Computed values

Pd4Ag3 (C2/m) | PBEsol | average volume per atom 15 Å³/atom
Ti3Co3RuAl (C2221) | r2SCAN | average volume per atom 13 Å³/atom
UNi2In (Fm-3m) | SevenNet-0 (machine-learned potential) | average volume per atom 17 Å³/atom
TiPd7 (I4/mmm) | PBEsol | average volume per atom 15 Å³/atom
Sc6Pt4AlGa (C2/m) | MACE-MPA-0 (machine-learned potential) | average volume per atom 19 Å³/atom
MgPd5AlGa (Fmm2) | PET-OMat-S (machine-learned potential) | average volume per atom 15 Å³/atom
Ba2Mn3As2O2 (I4/mmm) | r2SCAN (remark: not the ground state; doubtful: it relaxed to a cell whose proportions differ from the given one's by over 8%) | average volume per atom 20 Å³/atom
Sr3Al3Si2NbO14 (P321) | r2SCAN | average volume per atom 13 Å³/atom
K3NbO2SeS (Cm) | PBEsol | average volume per atom 28 Å³/atom
Lu3NiGa2InGe2 (Amm2) | r2SCAN | average volume per atom 19 Å³/atom
MoW3O6 (R3) | PBEsol | average volume per atom 10 Å³/atom
Cu2Sn3 (P63/mmc) | PET-OMat-S (machine-learned potential) | average volume per atom 21 Å³/atom